Calculated properties

SiBr3N(CH3)2 adsorbed on Si-terminated NbSi2(10-12) by rev-vdW-DF2 => smallest bond length between Br of the adsorbate and Nb of the surface 3.03 Å, d_C–N of the adsorbed species 1.48 Å, d_N–Si of the adsorbed species 1.75 Å, longest Si-Br bond length in the adsorbate 2.26 Å